h-boron nitride (#194), defect pair of Mg incorporated on the B sublattice and H at an interstitial site (Mg(B)–Hᵢ), at the measured lattice, charge +1, spin 1/2, about C1 symmetry, nucleus: B with 3 N at 1.44 to 1.45 Å, 1.44 Å from the atom with the most spin | HSE06 (remark: in a test radical the isotropic part was over 25% off the all-electron value) | a_iso(¹¹B): -13.6 MHz | axial part b of the boron-11 hyperfine tensor (where A∥ = a + 2b): 4.92 MHz